crystal, system, method, remark, r(Al···N) of the scissile bond in the transition structure [Å], "rigid-slab imaginary frequency at the first-order saddle point, given as a positive number [cm⁻¹]", net Bader charge on the adsorbate in the activated complex [e], ΔZPE‡ (forward) [eV]
the reaction Al(N(CH3)2)(dmap)* → Al(dmap)* + N(CH3)2* on Al/Cu-terminated θ-CuAl2(101), dmap: 1-dimethylamino-2-propoxide, rev-vdW-DF2, -, 3.30, 106, 0.12, -0.06
the reaction Al(N(CH3)2)3* → Al(N(CH3)2)2* + N(CH3)2* on Al-terminated RuAl(100) precovered with 1.9 chd per nm², "1.61 nm² cell, chd: 1,3-cyclohexadiene", rev-vdW-DF2, "the layer rearranges into a higher form than its reference, and a lower one may exist", 3.05, 115, -0.43, -0.03